DFT results

Within r2SCAN with HSE06 band edges, Mg on Al's site in AgZn2AlS4 [I-42m] (in the growth that favours it most) is found to have a formation energy for E_F in the middle of the band gap of 0.27 eV.
A (001) slab of Ba2Cu(OH)6 [P21/c] (half a layer of H termination above O, from the bulk band edges) was studied in r2SCAN meta-GGA, where its IP equals 4.02 eV.
A random alloy of Ca0.5Y0.5VO3 [Pnma] was studied in HSE06 hybrid DFT, where its computed E_g equals 1.22 eV.
Within r2SCAN+U, a (0001) slab of NiPtO3 [R-3] (Ni termination above 3 O, from the bulk band edges) is found to have a conduction band minimum below the vacuum level of 3.26 eV.
A neutral missing zinc atom in La6Pd13Zn4 [Im-3m] (Zn-rich) was studied in r2SCAN meta-GGA, where its energy of formation equals 1.76 eV.
A (10-11) slab of Ti2WO6 [P-31m] (O termination above O and Ti) was studied in r2SCAN meta-GGA, where its surface relaxation Δz of the outer O atoms (relative to the slab center, outward positive) equals -0.06 Å.
Within r2SCAN meta-GGA, a self-trapped electron in LaAsO4 [I41/a] is found to have a polaron stabilization energy of 1.19 eV, a depth of the level below the bottom of the conduction band of 3.41 eV, a lattice distortion energy of 2.22 eV and a migration barrier of 0.74 eV.
A missing oxygen atom in ThOSe [P4/nmm] was studied in HSE06 hybrid DFT (remark: further charges may be stable), where its (2+/1+) level relative to the valence band maximum equals 0.80 eV, its (2+/1+) level's depth below the conduction band minimum equals 0.81 eV, its (1+/0) level relative to the valence band maximum equals 1.43 eV and its (1+/0) level's depth below the conduction band minimum equals 0.18 eV.
Within r2SCAN meta-GGA, a random alloy of Ca3Ge0.476Sn0.524O [Pm-3m] is found to have an enthalpy of formation of -1.77 eV atom⁻¹.
A sulfur–carbon defect pair (S_O–C_O) in monoclinic Ga2O3 was studied in HSE06 hybrid DFT (remark: C_O–S_O(+6) may not be converged; the host may rearrange around C_O–S_O(+6)), where its pair binding energy (> 0 is attractive) for (C_O–S_O)[6+] from C_O[4+] + S_O[2+] equals -1.04 eV.
Within HSE06 hybrid DFT, a tantalum-on-zirconium substitution in ferroelectric orthorhombic ZrO2 is found to have a free-to-bound emission linewidth at 300 K (hole capture in charge state 0) of 0.67 eV.
Within r2SCAN meta-GGA, a (001) slab of Cu3AsSe2S2 [Fmm2] (half a layer of Se termination above 2 Cu) is found to have a work function φ of 5.34 eV.
Within r2SCAN+rVV10 with HSE06 band edges, a nitrogen-on-tellurium substitution in AgMg2GaTe4 [I-42m] (in the growth that favours it most) (remark: further charges may be stable) is found to have a formation energy in the -1 charge state with the Fermi level at the valence band maximum of 3.27 eV.
Within r2SCAN meta-GGA, the (110) surface of Pt3Si [C2/m] (ending in Pt2Si over Pt) is found to have a surface relaxation Δz of the outer Pt atoms (relative to the slab center, outward positive) of -0.12 Å and a surface relaxation Δz of the outer Si atoms (relative to the slab center, outward positive) of -0.09 Å.
The (210) surface of Sr2Ca2SbAsO [I4mm] (ending in Sr2Ca2SbAsO over Sr2Ca2SbAsO) was studied in r2SCAN+rVV10, where its surface energy γ equals 1.13 J m⁻².
A sulfur–sulfur defect pair (S_N–S_N) in c-BN was studied in r2SCAN meta-GGA, where its (2+/0) level relative to the valence band maximum equals 4.54 eV.
Within r2SCAN+rVV10 with HSE06 band edges, a missing vanadium atom in V2O5 [Pnma] (site 4c at 0.37 0.25 0.02) (remark: further charges may be stable) is found to have an unpaired-electron count n_unp at a net charge of +3 of 0.00, an unpaired-electron count n_unp at a net charge of +2 of 1, an unpaired-electron count n_unp at a net charge of 0 of 1, an unpaired-electron count n_unp at a net charge of -1 of 0.00, an unpaired-electron count n_unp at a net charge of -2 of 1 and an unpaired-electron count n_unp at a net charge of -3 of 0.00.
Within r2SCAN meta-GGA, a neutral missing selenium atom in Mo15Se19 [R-3c] (site 12c at 0 0 0.05, Se-rich) is found to have an energy of formation of 2.52 eV.
A neutral missing chromium atom in Mg2CrTaN4 [P2/m] (Cr-rich) was studied in r2SCAN meta-GGA, where its energy of formation equals 5.57 eV.
Within r2SCAN+rVV10, a (10-10) slab of Na3Sr3GaP4 [P63mc] (Sr termination above 2 Na) is found to have a surface energy γ of 0.63 J m⁻².
Al and Ti on each other's sites in TiAl3 [I4/mmm] (charge: 0) was studied in r2SCAN meta-GGA, where its energy required to interchange two atoms on nearby lattice sites equals 2.08 eV.
Within r2SCAN meta-GGA, a (101) slab of HfZr4C5 [I4/mmm] (Zr termination above C, Zr, C, Zr, C and Zr) is found to have a work function φ of 3.41 eV.
A (111) slab of NaCl-type ScSe (half a layer of Se termination above Sc) was studied in r2SCAN meta-GGA, where its work function φ equals 4.47 eV.
Within r2SCAN+U, a (001) slab of SrFe3O(PO4)3 [P21/m] (O termination above O and P, from the bulk band edges) is found to have an IP of 7.86 eV.